Computed values

amorphous oxide with a metal composition of In:Ga:Zn = 4:2:3, In atom (bonded to 6 O; 3.43 Å from the defect) at an O vacancy holding one H (charge -1; as H on metal; the missing O was bonded to 2 In and 1 Ga; nearest metals In at 1.8 Å, In at 1.8 Å, Ga at 2.1 Å, In at 3.1 Å and Ga at 3.2 Å)
functional: DFT (r2SCAN)
remark: such values missed their lab check, which had only other elements; a learned potential made the glass; it may ionize in a larger cell; metals trap two of the electrons, and in HSE06 such forms are almost never as stable as charge +1
quadrupole coupling C_Q of ¹¹⁵In: 138 MHz
field-gradient asymmetry η: 0.17

amorphous In-Ga-Zn oxide (In:Ga:Zn = 1:2:1), In atom (bonded to 6 O at 2.12 to 2.30 Å), defect-free, quenched sample 6
functional: HSE06 on r2SCAN geometries
remark: such values missed their lab check, which had only other elements; a learned potential made the glass; the sign means little, as η is near 1
quadrupole coupling C_Q of ¹¹⁵In: 194 MHz

amorphous In-Ga oxide (In:Ga = 1:2), In atom (bonded to 6 O; 3.89 Å from the defect) at an O vacancy holding one H (charge -1; as H on metal; the missing O was bonded to 2 In and 1 Ga; nearest metals In at 1.6 Å, Ga at 1.8 Å, In at 2.5 Å, Ga at 3.1 Å and Ga at 3.3 Å)
functional: LAK on r2SCAN geometries
remark: such values missed their lab check, which had only other elements; a learned potential made the glass; metals trap two of the electrons, and in HSE06 such forms are almost never as stable as charge +1
quadrupole coupling C_Q of ¹¹⁵In: -147 MHz

a-InGaO (In:Ga = 2:1), In atom (bonded to 6 O; 3.89 Å from the defect) at an O vacancy (charge +2; the missing O was bonded to 2 In and 1 Ga; nearest metals In at 2.2 Å, In at 2.2 Å, Ga at 2.9 Å, In at 3.1 Å and Ga at 3.2 Å)
functional: DFT (r2SCAN)
remark: such values missed their lab check, which had only other elements; a learned potential made the glass
quadrupole coupling C_Q of ¹¹⁵In: -393 MHz
field-gradient asymmetry η: 0.43

a-InZnO (In:Zn = 1:1), In atom (bonded to 5 O at 2.09 to 2.24 Å), pristine structure from quench run 7
functional: HSE06 on r2SCAN geometries
remark: such values missed their lab check, which had only other elements; a learned potential made the glass
quadrupole coupling C_Q of ¹¹⁵In: 242 MHz

amorphous InGaZnO4, In atom (bonded to 6 O; 3.89 Å from the defect) at an O vacancy holding one H (charge -1; as H on metal; the missing O was bonded to 2 In and 2 Zn; nearest metals Zn at 1.8 Å, Zn at 2.0 Å, In at 2.1 Å, In at 2.6 Å and Zn at 3.8 Å)
functional: HSE06 on r2SCAN geometries
remark: such values missed their lab check, which had only other elements; a learned potential made the glass; it may ionize in a larger cell; metals trap two of the electrons, and in HSE06 such forms are almost never as stable as charge +1
quadrupole coupling C_Q of ¹¹⁵In: 300 MHz

amorphous oxide with a metal composition of In:Ga:Zn = 1:3:6, In atom (bonded to 4 O at 2.01 to 2.11 Å), pristine structure from quench run 7
functional: DFT (r2SCAN)
remark: such values missed their lab check, which had only other elements; a learned potential made the glass
quadrupole coupling C_Q of ¹¹⁵In: -272 MHz
field-gradient asymmetry η: 0.80

a-InGaO (In:Ga = 3:1), In atom (bonded to 5 O; to 6 O without the defect; 2.23 Å from the defect) at an O vacancy (charge 0; the missing O was bonded to 4 In; nearest metals In at 1.7 Å, In at 2.2 Å, In at 2.4 Å, In at 2.8 Å and In at 3.3 Å)
functional: LAK on r2SCAN geometries
remark: such values missed their lab check, which had only other elements; a learned potential made the glass; it may ionize in a larger cell
quadrupole coupling C_Q of ¹¹⁵In: 177 MHz

a-InGaO (In:Ga = 1:1), In atom (bonded to 5 O; 3.60 Å from the defect) at an O vacancy holding one H (charge -1; as H on metal; the missing O was bonded to 1 In and 3 Ga; nearest metals In at 1.5 Å, Ga at 1.7 Å, Ga at 2.1 Å, Ga at 2.7 Å and Ga at 3.0 Å)
functional: HSE06 on r2SCAN geometries
remark: such values missed their lab check, which had only other elements; a learned potential made the glass; metals trap two of the electrons, and in HSE06 such forms are almost never as stable as charge +1; includes a lasting rearrangement of the glass
quadrupole coupling C_Q of ¹¹⁵In: 369 MHz

amorphous In2O3, In atom (bonded to 6 O; 3.20 Å from the defect) at interstitial H (charge +1; as a hydroxyl; nearest metals In at 2.6 Å, In at 2.6 Å, In at 2.6 Å, In at 2.7 Å and In at 2.8 Å)
functional: DFT (r2SCAN)
remark: such values missed their lab check, which had only other elements; a learned potential made the glass
quadrupole coupling C_Q of ¹¹⁵In: 193 MHz
field-gradient asymmetry η: 0.20

a-InZnO (In:Zn = 2:1), In atom (bonded to 6 O; 2.61 Å from the defect) at interstitial H (charge +1; as a hydroxyl; nearest metals Zn at 2.4 Å, Zn at 2.5 Å, In at 2.6 Å, Zn at 2.6 Å and Zn at 3.0 Å)
functional: DFT (r2SCAN)
remark: such values missed their lab check, which had only other elements; a learned potential made the glass; the sign means little, as η is near 1
quadrupole coupling C_Q of ¹¹⁵In: 123 MHz
field-gradient asymmetry η: 0.91

amorphous oxide with a metal composition of In:Ga:Zn = 10:1:1, In atom (bonded to 5 O; to 6 O without the defect; 2.80 Å from the defect) at interstitial H (charge +1; as a hydroxyl; nearest metals Zn at 2.5 Å, In at 2.8 Å, In at 2.9 Å, In at 2.9 Å and In at 3.0 Å)
functional: LAK on r2SCAN geometries
remark: such values missed their lab check, which had only other elements; a learned potential made the glass
quadrupole coupling C_Q of ¹¹⁵In: 257 MHz

amorphous In-Ga-Zn oxide (In:Ga:Zn = 2:1:2), In atom (bonded to 5 O; 2.72 Å from the defect) at interstitial H (charge -1; as a hydroxyl; nearest metals In at 2.6 Å, In at 2.7 Å, Ga at 2.7 Å, In at 2.8 Å and In at 3.0 Å)
functional: HSE06 on r2SCAN geometries
remark: such values missed their lab check, which had only other elements; a learned potential made the glass; it may ionize in a larger cell; metals trap two of the electrons, and in HSE06 such forms are almost never as stable as charge +1; includes a lasting rearrangement of the glass
quadrupole coupling C_Q of ¹¹⁵In: 284 MHz

amorphous oxide with a metal composition of In:Ga:Zn = 1:1:4, In atom (bonded to 5 O; 3.03 Å from the defect) at an O vacancy (charge +2; the missing O was bonded to 1 In and 2 Zn; nearest metals Zn at 1.9 Å, Zn at 2.2 Å, Zn at 2.6 Å, In at 3.0 Å and In at 3.4 Å)
functional: HSE06 on r2SCAN geometries
remark: such values missed their lab check, which had only other elements; a learned potential made the glass
quadrupole coupling C_Q of ¹¹⁵In: 217 MHz

amorphous oxide with a metal composition of In:Ga:Zn = 5:1:6, In atom (bonded to 5 O at 2.05 to 2.39 Å), pristine structure from quench run 6
functional: DFT (r2SCAN)
remark: such values missed their lab check, which had only other elements; a learned potential made the glass
quadrupole coupling C_Q of ¹¹⁵In: -121 MHz
field-gradient asymmetry η: 0.57

amorphous oxide with a metal composition of In:Ga:Zn = 2:3:1, In atom (bonded to 5 O; 3.94 Å from the defect) at interstitial H (charge +1; as a hydroxyl; nearest metals Ga at 2.5 Å, Zn at 2.6 Å, Zn at 2.8 Å, In at 2.9 Å and In at 2.9 Å)
functional: HSE06 on r2SCAN geometries
remark: such values missed their lab check, which had only other elements; a learned potential made the glass
quadrupole coupling C_Q of ¹¹⁵In: 229 MHz